Computed values

r²SCAN on HSE06 geometries predicts that a S–vacancy defect pair (SC–VSi) in 4H-silicon carbide (polytype: 4H, defect charge: +1, total spin: 3/2, Si site: hexagonal, C site: quasi-cubic, approx. defect point group: Cs) (remark: such values missed their lab check; a state with opposed spins is lower; the ground state is unsure; not corrected for spin contamination; values under 150 MHz may be the supercell's) has a spin-spin contribution to the zero-field splitting D of 1239 MHz and an absolute value of the rhombic ZFS parameter E (spin-spin part) of 7 MHz.